r2SCAN run on BaSrGeO4 [P212121, no. 19] finished: one-dimensional r.m.s. amplitude of vibration of barium atoms at 298 K = 0.094 Å, one-dimensional r.m.s. amplitude of vibration of strontium atoms at 298 K = 0.083 Å, one-dimensional r.m.s. amplitude of vibration of germanium atoms at 298 K = 0.071 Å, one-dimensional r.m.s. amplitude of vibration of oxygen atoms at 298 K = 0.113 Å
r2SCAN run on Ti4CN3 [Pm-3m] finished: one-dimensional r.m.s. amplitude of vibration of titanium atoms at 298 K = 0.056 Å, one-dimensional r.m.s. amplitude of vibration of carbon atoms at 298 K = 0.056 Å, one-dimensional r.m.s. amplitude of vibration of nitrogen atoms at 298 K = 0.057 Å
r2SCAN run on CuMg(SeO4)2 [P21/c] finished: one-dimensional r.m.s. amplitude of vibration of copper atoms at 298 K = 0.098 Å, one-dimensional r.m.s. amplitude of vibration of magnesium atoms at 298 K = 0.087 Å, one-dimensional r.m.s. amplitude of vibration of selenium atoms at 298 K = 0.075 Å, one-dimensional r.m.s. amplitude of vibration of oxygen atoms at 298 K = 0.102 Å
r2SCAN+rVV10 run on Tb(OH)2Cl [P21/m, no. 11] finished: one-dimensional r.m.s. amplitude of vibration of terbium atoms at 298 K = 0.080 Å, one-dimensional r.m.s. amplitude of vibration of oxygen atoms at 298 K = 0.089 Å, one-dimensional r.m.s. amplitude of vibration of hydrogen atoms at 298 K = 0.163 Å, one-dimensional r.m.s. amplitude of vibration of chlorine atoms at 298 K = 0.106 Å